Calculated properties

hcp Ni (P63/mmc) (+4.5% shear strain between [1-100] and [11-20]) was studied in CHGNet 0.3.0 (machine-learned potential), where its energy difference ΔE with respect to the unstrained lattice equals 5.085 meV per atom and its shear stress σ_s equals 3.156 GPa.

Sr3LaY3O9 (R3, No. 146) was studied in r2SCAN+D3(BJ)-ATM, where its ⟨ε_∞⟩ equals 3.697, its direction-averaged n(0) equals 1.923 and its signed birefringence (n_ε − n_ω) equals 0.018.